First-principles data

elemental rhodium (Fm3̄m), Pᵢ, most favorable position, P 6-fold coordinated by Rh
functional: r²SCAN
shortest phosphorus-rhodium distance: 2.16 Å
P offset from the nearest ideal Rh position: 1.90 Å